DFT results

1. NiRhSnTe (space group P21/m): r2SCAN meta-GGA density 9.19 g/cm³, energy above competing phases 77 meV/atom, cohesive energy 4.22 eV/atom, states at Fermi level 0.54 per eV per atom
2. Cu16Cd7AlSn7MoTe24Se8 (space group Cm): r2SCAN+rVV10 density 5.99 g/cm³, cohesive energy 3.25 eV/atom
3. NaNbO2 (space group P6_3/mmc): r2SCAN meta-GGA density 5.64 g/cm³, energy above competing phases -88 meV/atom, cohesive energy 5.76 eV/atom
4. BaSrTeSe (space group R3m): r2SCAN+rVV10 density 4.91 g/cm³, energy above competing phases 39 meV/atom, cohesive energy 4.56 eV/atom
5. Cs2Cd3S4 (space group Ibam): r2SCAN+rVV10 density 4.68 g/cm³, energy above competing phases 20 meV/atom, cohesive energy 3.03 eV/atom
6. RaHf3V8O24 (space group P-1): r2SCAN+U density 5.07 g/cm³, energy above competing phases 85 meV/atom
7. W5TcAs12 (space group P-1): r2SCAN meta-GGA density 10.43 g/cm³, energy above competing phases 37 meV/atom, cohesive energy 4.56 eV/atom, states at Fermi level 0.34 per eV per atom
8. KNa2VO4 (space group I-42m): r2SCAN meta-GGA density 2.78 g/cm³, energy above competing phases 1 meV/atom, cohesive energy 4.74 eV/atom